DFT results

A surface Si atom (bonded to 3 Si, and to F of the adsorbate; 0.3 Å above the adsorbate-free surface's top heavy atom) beside reacted HF (split into F (on Si) and H (on Si)) on clean Si(111)-(2×2) adatom–rest-atom surface (at a coverage of 0.65/nm²) was studied in r2SCAN+rVV10 (remark: the real surface's full reconstruction is left out; other products may be lower), where its minimum Si–Si bond length equals 2.49 Å, its longest Si–Si bond equals 2.50 Å and its interatomic distance of the Si-F bond (substrate to adsorbate) equals 1.60 Å.